## rhombohedral LiSbTiSnO6 (space group R3, rhombohedral)
GGA-PBE results
remark: doubtful: the cell and its end members may not have kept one structure
energy of mixing from LiSbSn2O6 and LiSbTi2O6 in the R3 structure: 20.00 meV/atom